Simulation summary

## Tl2VClF5 (#107)
r2SCAN results
D(E) averaged from about 0.4 eV below to about 0.4 eV above EF: 0.314 states/eV per atom
DOS spin polarization near EF: 100 %
max. atomic spin moment ms: 1.013 Bohr magnetons

## intermetallic Zr2TiRh3 (#71), neutral zirconium self-interstitial, 36-atom cell
r2SCAN results
D(E) averaged from about 0.4 eV below to about 0.4 eV above EF: 0.579 states/eV per atom

## Hf2Ta5C7 (hafnium tantalum carbide) (#166)
r2SCAN-L results
D(E) averaged from about 0.4 eV below to about 0.4 eV above EF: 0.282 states/eV per atom

## intermetallic Rh7Pt (#71)
r2SCAN results
D(E) averaged from about 0.4 eV below to about 0.4 eV above EF: 1.414 states/eV per atom

## intermetallic Y2ScGa2 (#127)
BEEF-vdW results
D(E) averaged from about 0.4 eV below to about 0.4 eV above EF: 1.062 states/eV per atom

## intermetallic Y3PdAl5 (#157), neutral palladium antisite on the yttrium site, 27-atom cell
TPSS results
D(E) averaged from about 0.4 eV below to about 0.4 eV above EF: 0.463 states/eV per atom

## intermetallic BaPd3Ga2 (#191)
HISS results
D(E) averaged from about 0.4 eV below to about 0.4 eV above EF: 0.225 states/eV per atom

## Ti2InS (R-3m)
r2SCAN+SOC results
D(E) averaged from about 0.4 eV below to about 0.4 eV above EF: 0.804 states/eV per atom

## intermetallic LaYZnAl (#216), substitutional hafnium on the lanthanum site, 1 in 8
PBEsol results
D(E) averaged from about 0.4 eV below to about 0.4 eV above EF: 0.750 states/eV per atom

## TaNbCAs (#187), substitutional silicon on the arsenic site (next to 6 Nb), 1 in 8
HSE12s results
D(E) averaged from about 0.4 eV below to about 0.4 eV above EF: 0.270 states/eV per atom

## Fr2KCdF6 (francium potassium cadmium fluoride) (#87)
SG4 results
D(E) averaged from about 0.4 eV below to about 0.4 eV above EF: 0.634 states/eV per atom

## Nb2SSe3 (#187), neutral nitrogen at an interstitial site, 36-atom cell
HSE06+D3(BJ) results
D(E) averaged from about 0.4 eV below to about 0.4 eV above EF: 0.495 states/eV per atom

## intermetallic Hf3Rh4In (#166)
OFR2 results
D(E) averaged from about 0.4 eV below to about 0.4 eV above EF: 0.690 states/eV per atom

## intermetallic Co2Ni3Cu2 (#8)
r2SCAN results
D(E) averaged from about 0.4 eV below to about 0.4 eV above EF: 0.871 states/eV per atom
DOS spin polarization near EF: -66.19 %
max. atomic spin moment ms: 2.010 Bohr magnetons
excess enthalpy over a mechanical mixture of C2/m Co5Cu2 and C2/m Ni5Cu2: -4.029 meV per atom

## intermetallic BaMg2Au2 (#139)
HSE06 results
D(E) averaged from about 0.4 eV below to about 0.4 eV above EF: 0.433 states/eV per atom

## intermetallic WMo8Pt3 (#10), neutral platinum antisite on the molybdenum site (site 4 of 5), 24-atom cell
r2SCAN+SOC results
D(E) averaged from about 0.4 eV below to about 0.4 eV above EF: 0.762 states/eV per atom

## LaIr2B2N (#139)
HSE06 results
D(E) averaged from about 0.4 eV below to about 0.4 eV above EF: 0.113 states/eV per atom

## intermetallic MgCo (#227)
EV93 results
D(E) averaged from about 0.4 eV below to about 0.4 eV above EF: 0.970 states/eV per atom
DOS spin polarization near EF: -54.20 %
max. atomic spin moment ms: 1.709 Bohr magnetons

## Au4Ag3Bi (Pmma), neutral Ag vacancy (site 3 of 3), 32-atom cell
SCAN+rVV10 results
remark: doubtful
D(E) averaged from about 0.4 eV below to about 0.4 eV above EF: 0.274 states/eV per atom

## Cs3RbF8 (cesium rubidium fluoride) (#71)
r2SCAN results
D(E) averaged from about 0.4 eV below to about 0.4 eV above EF: 0.645 states/eV per atom
isotropic shear modulus μ (Hill approximation): 13.24 GPa
Hill Young's modulus EH: 33.09 GPa
excess enthalpy over a mechanical mixture of I4/mmm CsF2 and I4/mmm RbF2: 4.202 meV per atom
νH: 0.250
polycrystalline longitudinal elastic wave velocity vl: 3.043 km/s

## ScZr3Sn2 (P-4m2)
HSE06 results
D(E) averaged from about 0.4 eV below to about 0.4 eV above EF: 0.649 states/eV per atom

## MAX-phase Mo2GaC
HSE03 results
D(E) averaged from about 0.4 eV below to about 0.4 eV above EF: 0.475 states/eV per atom

## BaSrRhO3 (barium strontium rhodium oxide) (#12)
r2SCAN results
D(E) averaged from about 0.4 eV below to about 0.4 eV above EF: 0.376 states/eV per atom

## NbMo4SSe9, sheet
HSE06 results
D(E) averaged from about 0.4 eV below to about 0.4 eV above EF: 0.294 states/eV per atom

## ZrRhAs (zirconium rhodium arsenide) (#62), substitutional copper on the rhodium site, 12.5% Cu
r2SCAN results
D(E) averaged from about 0.4 eV below to about 0.4 eV above EF: 0.378 states/eV per atom

## intermetallic YNi2Zn3 (#191)
MS1 results
D(E) averaged from about 0.4 eV below to about 0.4 eV above EF: 0.570 states/eV per atom

## intermetallic CaMg2Y3 (#123), substitutional lithium on the magnesium site, 1 in 8
PBEsol results
D(E) averaged from about 0.4 eV below to about 0.4 eV above EF: 1.206 states/eV per atom

## intermetallic BaCaAg2Zn2 (#12)
HSE12s results
D(E) averaged from about 0.4 eV below to about 0.4 eV above EF: 0.568 states/eV per atom

## intermetallic Ta2W3Mo2 (#12), substitutional titanium on the tantalum site, 1 in 8
HISS results
D(E) averaged from about 0.4 eV below to about 0.4 eV above EF: 0.456 states/eV per atom

## intermetallic LaRhGa6 (#123), neutral rhodium-site vacancy, 32-atom cell
PBEsol results
D(E) averaged from about 0.4 eV below to about 0.4 eV above EF: 0.342 states/eV per atom

## intermetallic Ti3Ir (#225), neutral titanium-site vacancy (next to 8 Ti), 32-atom cell
mBEEF results
D(E) averaged from about 0.4 eV below to about 0.4 eV above EF: 1.429 states/eV per atom

## Pt2B (P63/mmc), Ru substituting for Pt, 1 in 16
r2SCAN+SOC results
D(E) averaged from about 0.4 eV below to about 0.4 eV above EF: 0.491 states/eV per atom